First-principles data

Compound; Symmetry; Method; Formation energy per atom [eV/atom]; observed
K₂TaNbSe₆; #8; r2SCAN; -1.1; -
Li₅Mn₄O₁₀; #5; r2SCAN+U; -2.1; -
RbEuS₂; #166; PBE; -1.6; -
CsNa2TaSe4; I-42m; r2SCAN; -1.2; -
KNa₂Zn₃P₃; #194; r2SCAN; -0.6; -
hexagonal barium hydride; -; r2SCAN+rVV10; -0.6; BaH2 (Pnma): formation enthalpy -177 kJ/mol (298 K)
LiMnNiSi; #129; r2SCAN; -0.3; -
ThPt₂Cu; #166; r2SCAN; -0.8; -
GdLuGa₂Al₄; #123; r2SCAN; -0.5; -
NaIn4Br5; Immm; r2SCAN+rVV10; -0.9; -
BaBe₄O₅; #35; r2SCAN; -2.9; -
RbMn₃O₆; #63; r2SCAN; -2.1; -